1. gaseous W(CO)5(NMe3)⁻, doublet, anion of: pentacarbonyl(trimethylamine)tungsten: ωB97X-D3(BJ) highest Hirshfeld spin population on one carbonyl ligand 0.20, Hirshfeld spin population on the trimethylamine ligand 0.12